DFT results

Task: estimate the DD-r2SCAN result for a Sn_Si-Na_i pair in quartz (SiO2) (P3221) (global-minimum configuration found for each charge state) (remark: depends on the cell's size; not checked against measurements).
Answer: Ω_rel at q = 0 42.7 Å³

Q: What does r2SCAN give for a C_O-Sc_Hf pair in m-HfO2 (global-minimum configuration found for each charge state) (remark: the spin is unsure; not checked against measurements)?
A: The relaxation volume (charge state +1, electron reservoir at the VBM) is 0.2 Å³ and the relaxation volume of the defect with charge +1, electron chemical potential at the CBM is 1.1 Å³.

Task: estimate the HSE06 result for C on O's site next to Ca on Al's site in α-Al2O3 (R-3c) (in its lowest form at each charge) (remark: the pair may not be bound; not checked against measurements).
Answer: relaxation volume (charge state -2, electron reservoir at the VBM) 20.5 Å³ and relaxation volume of the defect with charge -2, electron chemical potential at the CBM 4.1 Å³

Q: What does r2SCAN give for a Hg_Sn center in rutile SnO2 (global-minimum configuration found for each charge state) (remark: not checked against measurements)?
A: The relaxation volume (charge state +1, electron reservoir at the VBM) is 1.5 Å³ and the relaxation volume of the defect with charge +1, electron chemical potential at the CBM is 10.1 Å³.

Q: What does r2SCAN give for an O_C-S_C pair in 4H-SiC (global-minimum configuration found for each charge state) (remark: not checked against measurements)?
A: The relaxation volume (charge state +2, electron reservoir at the VBM) is 10.9 Å³, the relaxation volume of the defect with charge +2, electron chemical potential at the CBM is 11.7 Å³, the biaxial strain coefficient of the formation energy ((001) plane, tensile strain positive) in charge state +2, Fermi energy at the valence-band maximum is -343 meV/%, the strain derivative of the defect formation energy for uniaxial stress along [100] (tensile strain positive), charge state +2, EF at the VBM, minimum over defect orientations is -268 meV/% and the upper limit over orientations of the formation energy vs. tensile strain slope, uniaxial stress along [100], charge +2, Fermi energy at the valence band edge is -46 meV/%.

Task: estimate the HSE06 result for an Au_Si-B_Si pair in diamond cubic Si (Fd-3m) (global-minimum configuration found for each charge state) (remark: the spin is unsure; the pair may not be bound).
Answer: relaxation volume (charge state -1, electron reservoir at the VBM) -13.5 Å³, relaxation volume of the defect with charge -1, electron chemical potential at the CBM -10.6 Å³, biaxial strain coefficient of the formation energy ((001) plane, tensile strain positive) in charge state -1, Fermi energy at the valence-band maximum 104 meV/%, strain derivative of the defect formation energy for uniaxial stress along [110] (tensile strain positive), charge state -1, EF at the VBM, minimum over defect orientations 40 meV/% and upper limit over orientations of the formation energy vs. tensile strain slope, uniaxial stress along [110], charge -1, Fermi energy at the valence band edge 57 meV/%